First-principles data

compound	space group	functional	result
Hf4C2N	C2/m	r2SCAN meta-GGA	volume 13.9 Å³ per atom
Mo3Cr2MnB4	Amm2	r2SCAN meta-GGA	formation energy -0.38 eV per atom